First-principles data

DFT-PBEsol gives the (110) surface plane of face-centered cubic Pt (15.2 Å thick film) a near-Fermi-level density of states (DOS, window half-width ≈ 0.2 eV) of 1.834 states/eV per atom.
WC gives CaF2-type NiSi$_{2}$ a near-Fermi-level density of states (DOS, window half-width ≈ 0.2 eV) of 0.297 states/eV per atom and a mean magnitude of the group velocity on the Fermi surface of 6.626 10⁵ m/s.
DFT-PBE predicts that the (100) surface plane of CoCuSi$_{2}$ (#31) (6.8 Å thick film) has a near-Fermi-level density of states (DOS, window half-width ≈ 0.2 eV) of 0.546 states/eV per atom.
DFT-PBEsol predicts that the (11-20) surface plane of HfNbCN (#187) (3.7 Å thick film) (remark: doubtful) has a near-Fermi-level density of states (DOS, window half-width ≈ 0.2 eV) of 0.309 states/eV per atom.
DFT-PBEsol predicts that the (10-10) surface plane of HfMoP (#189) (18.0 Å thick film) (remark: doubtful: the k-mesh, or the interpolation on it, may be too coarse) has a near-Fermi-level density of states (DOS, window half-width ≈ 0.2 eV) of 0.490 states/eV per atom.
DFT-PBE predicts that the (100) surface plane of GaSb (#119) (16.4 Å thick film) has a near-Fermi-level density of states (DOS, window half-width ≈ 0.2 eV) of 0.394 states/eV per atom.
DFT-PBE gives the (001) surface plane of Fe$_{2}$CoNi (#63) (4.1 Å thick film) a near-Fermi-level density of states (DOS, window half-width ≈ 0.2 eV) of 0.865 states/eV per atom, a spin polarization ratio near the Fermi energy of -53.89 % and a maximum local spin moment of 2.909 μB.
DFT-PBEsol predicts that rock-salt InP (Fm-3m) has a near-Fermi-level density of states (DOS, window half-width ≈ 0.2 eV) of 0.525 states/eV per atom and a mean magnitude of the group velocity on the Fermi surface of 7.464 10⁵ m/s.
DFT (LDA) predicts that AlCu (#12) has a near-Fermi-level density of states (DOS, window half-width ≈ 0.2 eV) of 0.328 states/eV per atom.
DFT-r2SCAN gives the (111) surface plane of L12 PtAu$_{3}$ (#221) (9.3 Å thick film) (remark: doubtful) a near-Fermi-level density of states (DOS, window half-width ≈ 0.2 eV) of 0.425 states/eV per atom.
DFT-PBEsol predicts that the (11-20) surface plane of Co$_{3}$Ge$_{2}$ (#187) (7.8 Å thick film) has a near-Fermi-level density of states (DOS, window half-width ≈ 0.2 eV) of 1.100 states/eV per atom, a spin polarization ratio near the Fermi energy of -38.36 % and a maximum local spin moment of 0.963 μB.
DFT-PBEsol predicts that the (10-10) surface plane of W$_{2}$AlN (#194) (9.8 Å thick film) has a near-Fermi-level density of states (DOS, window half-width ≈ 0.2 eV) of 0.530 states/eV per atom.
DFT (LDA) predicts that a (100)-oriented slab of MnP (about 8 Å thick, with boron in place of the outermost phosphorus) has a near-Fermi-level density of states (DOS, window half-width ≈ 0.2 eV) of 1.022 states/eV per atom, a spin polarization ratio near the Fermi energy of -5.33 % and a maximum local spin moment of 0.613 μB.
DFT-PBE predicts that the (100) surface of Ti2GeSi3 (C2) (6.3 Å film) has a near-Fermi-level density of states (DOS, window half-width ≈ 0.2 eV) of 0.631 states/eV per atom.
DFT-PBE gives the (110) surface plane of CaF2-type AuIn$_{2}$ (7.1 Å thick film) a near-Fermi-level density of states (DOS, window half-width ≈ 0.2 eV) of 0.426 states/eV per atom.
LDA (VWN) predicts that a two-dimensional crystal of MoReS$_{4}$ (#12) (layer count 2) has a near-Fermi-level density of states (DOS, window half-width ≈ 0.2 eV) of 0.454 states/eV per atom.